First-principles data

Calculations on rock-salt CeTe with DFT-r2SCAN yield a density ρ of 6.64 g/cm^3, a decomposition energy (negative if stable) of -92 meV/atom and a cohesive energy of the solid of 4.84 eV per atom. With r2SCAN+U, we obtain for the copper molybdenum oxide Cu2MoO5 [C2/m] a density ρ of 4.69 g/cm^3 and a decomposition energy (negative if stable) of 28 meV/atom.